Mo3Cr3Ga2 in R32, No. 155
functional: PET-OMat-S (machine-learned potential)
formation energy: -0.02 eV per atom

IrPtPd2Si4 in Pm, No. 6
functional: WC
remark: doubtful: it includes the strain energy of another functional's geometry
formation energy: -0.68 eV per atom

GeSiCSn in Pmm2, No. 25
functional: MS2
remark: doubtful: it includes the strain energy of another functional's geometry
formation energy: 0.44 eV per atom

CoPtIr2Si4 in Pm, No. 6
functional: PET-OMat-S (machine-learned potential)
formation energy: -0.65 eV per atom

Ga4Te2SeS in Pm, No. 6
functional: DFT (PBE)
formation energy: -0.40 eV per atom

PbMgSeTe in R3m
functional: DFT (PBE)
formation energy: -0.72 eV per atom

BaMg2Bi2 in P-3m1, No. 164
functional: DFT-LDA
formation energy: -0.67 eV per atom

Ta3Al5 in Pmmm, No. 47
functional: PET-OMAD-S (machine-learned potential)
formation energy: -0.24 eV per atom

Ca3TiCAs2 in P-6m2, No. 187
functional: DFT (PBE)
formation energy: -0.41 eV per atom

HfSnO4 in P-4m2, No. 115
functional: DFT (PBEsol)
remark: doubtful: it includes the strain energy of another functional's geometry
formation energy: -2.71 eV per atom

Pt4Ni2Ge3 in Amm2, No. 38
functional: DFT (PBE)
formation energy: -0.31 eV per atom

PbCdZrTe4 in R3m, No. 160
functional: SevenNet-l3i5 (machine-learned potential)
formation energy: -0.49 eV per atom

InGaO3 in R3c, No. 161
functional: DFT (PBE)
formation energy: -1.64 eV per atom

BiScSb2Te6 in R3m
functional: rev-vdW-DF2
formation energy: -0.41 eV per atom

Co6ZrVGe5 in P-6m2, No. 187
functional: rev-vdW-DF2
remark: doubtful: it includes the strain energy of another functional's geometry
formation energy: -0.31 eV per atom

zinc-blende GaAs in F-43m
functional: TPSS
formation energy: -0.34 eV per atom
measured: formation enthalpy = -74 kJ/mol (zincblende)